Simulation summary

hybrid DFT (HSE06) predicts that a near-interface hydrogen interstitial in HfO₂/SiO₂/strained Si₀.₇₅Ge₀.₂₅(001) (lattice-matched in plane to Si) (1.6 Å into the amorphous SiO2 from interface 1, the upper (001) face of Si0.75Ge0.25 against SiO2, bonded to 1 O at charge +1, bonded to 1 Si at charge -1) (remark: one site in one model; one charge is only metastable; a lower state of another sort isn't counted; this method missed its lab check) has a Fermi level position above the Si₀.₇₅Ge₀.₂₅ VBM where the stable charge state changes between 0 and -1 of -1.39 eV, an E_CBM(Si₀.₇₅Ge₀.₂₅) − ε(0/-1) of 2.30 eV, a (0/-1) charge transition level above the VBM of amorphous SiO₂ of 2.72 eV, a trap depth below the conduction band of amorphous SiO₂, 0/-1 transition of 4.76 eV, a (0/-1) charge transition level above the VBM of amorphous HfO₂ of 2.07 eV and a trap depth below the conduction band of amorphous HfO₂, 0/-1 transition of 3.49 eV.
hybrid DFT (HSE06) predicts that interstitial H near the interface of pseudomorphic Si0.75Ge0.25 on Si(001) (4.1 Å into the Si from interface 1, bonded to 2 Si at charge +1, bonded to 1 Si at charge -1) (remark: one site in one model; a metastable level; this method missed its lab check) has a Fermi level position above the Si₀.₇₅Ge₀.₂₅ VBM where the stable charge state changes between 0 and -1 of 0.39 eV, an E_CBM(Si₀.₇₅Ge₀.₂₅) − ε(0/-1) of 0.52 eV, a (0/-1) charge transition level above the Si VBM of 0.65 eV and a (0/-1) charge transition level below the CBM of Si of 0.48 eV.
TASK gives a vacant Si site near the interface between a SiO₂ overlayer and Si₀.₇₅Ge₀.₂₅(110) constrained to the in-plane lattice of Si (4.5 Å into the Si0.75Ge0.25 from interface 2, at a site bonded to 1 Ge + 3 Si) (remark: one site in one model; a nearby site is lower; a lower state of another sort isn't counted; the same calculation in HSE06 missed its lab check) a Fermi level position above the Si₀.₇₅Ge₀.₂₅ VBM where the stable charge state changes between -1 and -2 of 0.76 eV.